Calculated properties

When ZnCd3S4 (I-42m) is calculated with CAM-B3LYP, the computed electronic band gap is 4.89 eV. We ran TASK on ordered CaAgBiSe1.5S1.5 (Pm) and found that its computed electronic band gap is 2.15 eV.